Calculated properties

At the LDA level, ordered Cs<sub>0.5</sub>K<sub>0.5</sub>HF<sub>2</sub> in I422 (remark: doubtful: the cell and its end members may not have kept one structure) shows a ΔH<sub>mix</sub> relative to KHF<sub>2</sub> (I4/mcm) and CsHF<sub>2</sub> (I4/mcm) of 32.17 meV per atom.